Crystal & Symmetry & System & Method & Remark & Result \\
\hline
Ga4AlN5 & R-3m & - & optB88-vdW & doubtful: it includes the strain energy of another functional's geometry & E$_{form}$ -0.50 eV per atom \\
monoclinic O$_2$SSeSr$_2$ & Cc, #9 & ε$_{biax}$ = +3% in the (001) plane, all other strains zero & PBEsol & doubtful & directionally averaged hole effective mass (harmonic mean) 1.583 m_e \\